Calculated properties

Calculations on AlH(CH₃)₂(ads) on NiAl(100) with Al termination with detailed balance with unit sticking on RPBE//rev-vdW-DF2 (remark: the same calculation in rev-vdW-DF2 missed its lab check on binding energies; some starts fell apart, so it may be short-lived) yield a lg(k_des/s⁻¹) at T = 200 °C of 2.8, a lg(k_des/s⁻¹) at T = 300 °C of 5.3 and a lg(k_des/s⁻¹) at T = 400 °C of 7.1.

With detailed balance with unit sticking on optB88-vdW//rev-vdW-DF2, we obtain for Al(Me-amd)(C2H5)2 adsorbed on Al-terminated RuAl(100) (Me-amd: N,N'-dimethylacetamidinate) (remark: the same calculation in rev-vdW-DF2 missed its lab check on binding energies) a lg(k_des/s⁻¹) at T = 200 °C of 1.7.

Calculations on cyclic CH(CH₂CH₃)CH₂CH₂CH₂CH₂ adsorbed on Al-terminated Ni₂Al₃(101̄1) with detailed balance with unit sticking on rev-vdW-DF2 (remark: this method missed its lab check on binding energies) yield a lg(k_des/s⁻¹) at T = 200 °C of 10.7, a lg(k_des/s⁻¹) at T = 300 °C of 11.7 and a lg(k_des/s⁻¹) at T = 400 °C of 12.3.

With detailed balance with unit sticking on rev-vdW-DF2, we obtain for HCHO_ads on iridium (100) (remark: this method missed its lab check on binding energies) a lg(k_des/s⁻¹) at T = 200 °C of 1.8, a lg(k_des/s⁻¹) at T = 300 °C of 4.5 and a lg(k_des/s⁻¹) at T = 400 °C of 6.4.

With detailed balance with unit sticking on RPBE//rev-vdW-DF2, we obtain for CH₂CHCHCCH₂ adsorbate on Al/Cu-terminated η2-CuAl(001) slab (axes b < c < a) (remark: the same calculation in rev-vdW-DF2 missed its lab check on binding energies) a lg(k_des/s⁻¹) at T = 200 °C of 4.9, a lg(k_des/s⁻¹) at T = 300 °C of 7.4 and a lg(k_des/s⁻¹) at T = 400 °C of 9.1.

With detailed balance with unit sticking on optB88-vdW//rev-vdW-DF2, we obtain for CH₂CO_ads on rhodium (100) (remark: the same calculation in rev-vdW-DF2 missed its lab check on binding energies) a lg(k_des/s⁻¹) at T = 200 °C of -4.6, a lg(k_des/s⁻¹) at T = 300 °C of -0.6 and a lg(k_des/s⁻¹) at T = 400 °C of 2.1.

With detailed balance with unit sticking on rev-vdW-DF2, we obtain for AlCp adsorbed on Al/Cu-terminated θ-CuAl2(101) (remark: this method missed its lab check on binding energies) a lg(k_des/s⁻¹) at T = 200 °C of -0.8, a lg(k_des/s⁻¹) at T = 300 °C of 2.1 and a lg(k_des/s⁻¹) at T = 400 °C of 4.0.